| Crystal | System | Method | Remark | Short lattice constant of the pseudocubic cell [angstrom] | Intermediate pseudo-cubic cell parameter [angstrom] | Longest pseudocubic axis [angstrom] |
|---|---|---|---|---|---|---|
| (Y, Ta) co-doped monoclinic Hf0.5Zr0.5O2 (P21/c) with 6.25% Y and 6.25% Ta on the cation sites | no applied stress, one SQS realization with cell contents Hf14Zr14Y2Ta2O64 | r2SCAN+rVV10 | not checked against measurements | 5.119 | 5.215 | 5.280 |
| Sc/Nb co-doped tetragonal Hf0.5Zr0.5O2 (P42/nmc) with 12.5% Sc and 12.5% Nb on the cation sites | no applied stress, one SQS realization with cell contents Hf12Zr12Sc4Nb4O64 | PBEsol | not checked against measurements | 5.040 | 5.053 | 5.168 |
| germanium-doped HfO2, antipolar orthorhombic phase (Pbca), dopant concentration 18.8% of cation sites | no applied stress, one SQS realization with cell contents Hf26Ge6O64 | LDA | not checked against measurements | 4.915 | 4.978 | 5.124 |
| polar Pca2₁ phase of HfO2 with 3.12 cat.% Sr and compensating vacancies on 1.56% of O sites | -3% biaxial strain relative to the polar phase's (001) plane, lowest-energy orientation for this phase, one Hf31SrO63 SQS cell | LDA | not checked against measurements | 4.833 | 5.037 | 5.252 |
| Hf0.5Zr0.5O2 in the polar orthorhombic Pca2_1 phase | +1% biaxial strain relative to the polar phase's (111) plane, lowest-energy orientation for this phase, one Hf16Zr16O64 SQS cell | r2SCAN | not checked against measurements | 5.072 | 5.094 | 5.290 |
| HfO2:Y,F (Pbcn, Y cation fraction 3.12%, F anion fraction 1.56%) | no applied stress, one SQS realization with cell contents Hf31YO63F | LDA | not checked against measurements | 4.899 | 5.154 | 5.638 |
| Y/P co-doped tetragonal HfO2 (P42/nmc) with 9.38% Y and 9.38% P on the cation sites | no applied stress, one SQS realization with cell contents Hf26Y3P3O64 | PBEsol | not checked against measurements; the tetragonal cell is distorted, and is tetragonal only on average | 5.074 | 5.105 | 5.159 |
| Be-doped tetragonal (P42/nmc) Hf0.5Zr0.5O2 with Be on 3.12% of cation sites and compensating vacancies on 1.56% of O sites | -2% biaxial strain relative to the polar phase's (111) plane, lowest-energy orientation for this phase, one Zr16Hf15BeO63 SQS cell | r2SCAN | not checked against measurements; the tetragonal cell is distorted, and is tetragonal only on average | 5.086 | 5.099 | 5.224 |